* clean tungsten (110) surface, reaction [CH3O3S]* + Mo(CO)6 → [CH3O3S]Mo(CO)5* + CO at a full inhibitor layer of methanesulfonic acid (bound by MeSO3H → CH3SO3* + ½ H2; 6.1 per nm²), less one molecule per cell,, 1.48 nm² surface unit cell, gas-phase pressure of 10 Pa: transition-state theory on r²SCAN+rVV10 (remark: not checked against measurements; with estimated vibrations) Arrhenius Ea of the reaction from the adsorbed state at 250 °C 1.25 eV, log10(ν / s⁻¹) of the reaction out of the adsorbed state at 250 °C 10.0, decadic logarithm of the rate coefficient in s⁻¹ for reaction out of the adsorbed state at 250 °C -2.1, common logarithm of the rate coefficient for the reverse process (per second) at 250 °C 4.2, log10 γ (γ = reaction probability per collision) at 250 °C -15.7
* clean copper (110) surface, reaction SiMe3(NMe2) → C5H14NSi* + H* (by C-H scission; SiMe3(NMe2) = (dimethylamino)trimethylsilane), 1.08 nm² surface unit cell, gas-phase pressure of 10 Pa: transition-state theory on optB88-vdW//r²SCAN+rVV10 (remark: r2SCAN+rVV10 missed its lab check on sticking probabilities) Arrhenius Ea of the reaction from the adsorbed state at 250 °C 1.02 eV, decadic logarithm of the rate coefficient in s⁻¹ for reaction out of the adsorbed state at 250 °C 2.2, common logarithm of the rate coefficient for the reverse process (per second) at 250 °C 4.2, log10 γ (γ = reaction probability per collision) at 250 °C -6.6
* clean molybdenum (110) surface, reaction SiMe3Cl → SiMe3* + Cl* (SiMe3Cl = chlorotrimethylsilane), 1.12 nm² surface unit cell, gas-phase pressure of 10 Pa: transition-state theory on optB88-vdW//r²SCAN+rVV10 (remark: r2SCAN+rVV10 missed its lab check on sticking probabilities) Arrhenius Ea of the reaction from the adsorbed state at 250 °C 0.40 eV, decadic logarithm of the rate coefficient in s⁻¹ for reaction out of the adsorbed state at 250 °C 8.2, common logarithm of the rate coefficient for the reverse process (per second) at 250 °C -4.6, log10 γ (γ = reaction probability per collision) at 250 °C -1.1
* OH-terminated amorphous SiO₂ (4.1 OH nm⁻²), reaction O-H* + RuO4 → O-RuO3(OH)* at a full inhibitor layer of CF3COOH (bound by CF3COOH + OH* → C2O2F3* + H2O; 3.4 per nm²), less one molecule per cell,, 1.45 nm² surface unit cell, gas-phase pressure of 10 Pa: transition-state theory on HSE06-D3(BJ)//r²SCAN+rVV10 (remark: not checked against measurements; one patch of a glass that a learned potential made; the slab has a lower form; with estimated vibrations) Arrhenius Ea of the reaction from the adsorbed state at 250 °C 1.29 eV, decadic logarithm of the rate coefficient in s⁻¹ for reaction out of the adsorbed state at 250 °C -1.3, common logarithm of the rate coefficient for the reverse process (per second) at 250 °C 11.5, log₁₀ of the forward reaction rate per surface site (s⁻¹) at 250 °C, back reaction ignored -8.6